Simulation summary

formula, system, theory, remark, elastic constant C44 [GPa], elastic constant C55 [GPa], elastic constant C66 [GPa]
"Hf₀.₅Zr₀.₅O₂ (polar orthorhombic, Pca2_1) co-doped with Al on 6.25% and Sc on 6.25% of cation sites, with charge-compensating vacancies on 3.12% of the O sublattice", "fully relaxed (zero stress), one Hf₁₄Zr₁₄Al₂Sc₂O₆₂ SQS realization, single ferroelectric domain, Voigt axes 1 ∥ long lattice vector and 3 ∥ P counted from fluorite", r2SCAN+rVV10, not checked against measurements; a more distorted form of the stress-free polar phase is lower, 64, 52, 101
Al-doped polar orthorhombic HfO₂ (Pca2₁) with Al on 12.5% of cation sites and charge-compensating vacancies on 3.12% of O sites, "biaxially strained (-2%) (111) film, one Hf₂₈Al₄O₆₂ special quasi-random supercell, monodomain state, direction 1 the long axis and direction 3 the polar axis, with P measured from fluorite", r2SCAN, not checked against measurements; a more distorted form of the stress-free polar phase is lower, 77, 40, 95
Cd-doped polar orthorhombic Hf₀.₅Zr₀.₅O₂ (Pca2₁) with Cd on 3.12% of cation sites and charge-compensating vacancies on 1.56% of O sites, "fully relaxed (zero stress), one Zr₁₆Hf₁₅CdO₆₃ SQS realization, single ferroelectric domain, Voigt axes 1 ∥ long lattice vector and 3 ∥ P counted from fluorite", HSE06, not checked against measurements, 87, 80, 117
HfO₂ in the polar orthorhombic Pca2_1 phase, "ε_biax = +2%, (101) film, monodomain, axes: 1 long, 3 along P (P = 0 in fluorite)", r2SCAN+rVV10, not checked against measurements, 90, 81, 124
"HfO₂ (polar orthorhombic, Pca2_1) co-doped with La on 6.25% and Y on 6.25% of cation sites, with charge-compensating vacancies on 3.12% of the O sublattice", "fully relaxed (zero stress), one Hf₂₈La₂Y₂O₆₂ SQS realization, single ferroelectric domain, Voigt axes 1 ∥ long lattice vector and 3 ∥ P counted from fluorite", PBEsol, not checked against measurements, 61, 64, 84
Ti-doped polar orthorhombic Hf₀.₅Zr₀.₅O₂ (Pca2₁) with Ti on 18.8% of cation sites, "fully relaxed (zero stress), one Hf₁₃Zr₁₃Ti₆O₆₄ SQS realization, single ferroelectric domain, Voigt axes 1 ∥ long lattice vector and 3 ∥ P counted from fluorite", r2SCAN, not checked against measurements, 79, 46, 101
polar orthorhombic (Pca21) HfO2 with Sn on 18.8% of the cation sites, "stress-free, one quasi-random Hf26Sn6O64 cell, single domain, axis 1 the long one and 3 along the polarization as counted from fluorite", r2SCAN+rVV10, not checked against measurements, 94, 76, 129
ZrO₂ in the polar orthorhombic Pca2_1 phase, "ε_biax = -3%, (001) film, monodomain, axes: 1 long, 3 along P (P = 0 in fluorite)", r2SCAN+rVV10, not checked against measurements, 93, 108, 157